Compound & Space group & Functional & Remark & Net moment [μB per atom] \\
\hline
Sc2N & I4_1/amd & r2SCAN & - & 0.25 \\
lithium metasilicate (Li2SiO3) & Cmc2_1 & r2SCAN+rVV10 & - & 0.00 \\
Al2TcCl6 & Fm-3m & r2SCAN & - & 0.00 \\
B1 lead sulfide & - & r2SCAN & - & 0.00 \\
NaSrDyWO6 & F-43m & r2SCAN+rVV10 & 4f moments left out & 0.00 \\
Zr4GeC3 & P6_3/mmc & r2SCAN & - & 0.00 \\
Ca2LaN & R-3m & r2SCAN & - & 0.00 \\
FeAlF5 & Immm & r2SCAN+U & - & 0.00 \\
Ca2BN & C2/m & r2SCAN & - & 0.00 \\
CaLu2O4 & Pnma & r2SCAN0 & - & 0.00 \\
RhNbO4 & I4_1md & HSE06 & - & 0.00 \\
CaIrB & Cmce & r2SCAN & - & 0.00 \\